Computed values

| formula | functional | mean atomic volume [Å^3/atom] |
|---|---|---|
| L21 Pd2MnGe | DFT-r2SCAN | 15 |